Computed values

Mo(110), with half a layer of O in threefold hollows (2×1), surface Mo atom (bonded to 2 O and 10 Mo; 1.1 Å below the surface's top heavy atom; one of 8 alike) | r2SCAN+rVV10 | shortest bond length Mo-O 2.04 Å | longest bond length Mo-O 2.05 Å | shortest bond length Mo-Mo 2.60 Å | longest bond length Mo-Mo 3.17 Å